| crystal | space group | case | theory | remark | result |
|---|---|---|---|---|---|
| Pb | Pm-3n, cubic | - | OFR2 | doubtful: the k-mesh, or the interpolation on it, may be too coarse | density of states within about 0.2 eV of the Fermi level 0.639 states/eV per atom |
| CrSn2 | P6222, hexagonal | -1.5% biaxial strain in the (0001) plane | DFT-HSE06 | - | density of states within about 0.2 eV of the Fermi level 0.406 states/eV per atom; spin polarisation near the Fermi level -15.02 %; largest spin moment on one atom 3.673 μB |
| Ba2Ag4In3Ga | P-4m2 | - | DFT-PBEsol | doubtful | density of states within about 0.2 eV of the Fermi level 0.676 states/eV per atom |
| Ca2LiIn3Al4 | P-4m2, tetragonal | - | rVV10+SOC | doubtful | density of states within about 0.2 eV of the Fermi level 0.238 states/eV per atom |
| Ti2Mn2Ir2AlGe | P-4m2, tetragonal | - | DFT-HSE06 | - | density of states within about 0.2 eV of the Fermi level 0.250 states/eV per atom; spin polarisation near the Fermi level -99.06 %; largest spin moment on one atom 0.803 μB |
| Cu2S3 | R-3m, rhombohedral | - | r2SCAN+D3(BJ) | - | density of states within about 0.2 eV of the Fermi level 0.580 states/eV per atom |
| OsRuFe2P4 | Pm, monoclinic | - | DFT-r2SCAN | doubtful | density of states within about 0.2 eV of the Fermi level 0.242 states/eV per atom; spin polarisation near the Fermi level -16.04 % |
| HfZr2O | C2, monoclinic | at 3 GPa | DFT-PBEsol | - | density of states within about 0.2 eV of the Fermi level 0.638 states/eV per atom |
| AgInGa5 | P4/mmm, tetragonal | +2.4% biaxial strain in the (110) plane, other dimensions held | HSEsol+SOC | - | density of states within about 0.2 eV of the Fermi level 0.252 states/eV per atom; mean in-plane stress, positive in tension 2.366 GPa |
| Sc2CoGa2 | Amm2, orthorhombic | - | DFT-r2SCAN | - | density of states within about 0.2 eV of the Fermi level 0.644 states/eV per atom |
| Co5In2Ni | R3m | +2% biaxial strain in the (10-10) plane | DFT-r2SCAN | - | density of states within about 0.2 eV of the Fermi level 0.761 states/eV per atom; spin polarisation near the Fermi level -58.69 %; largest spin moment on one atom 2.130 μB; energy relative to the unstrained cell 5.439 meV/atom; mean in-plane stress, positive in tension 3.171 GPa |
| Fe3Al5 | P4/mmm, tetragonal | - | DFT-PBEsol | doubtful: the average over energy may be far from the value at the Fermi level itself, and can even change the other way | density of states within about 0.2 eV of the Fermi level 0.672 states/eV per atom |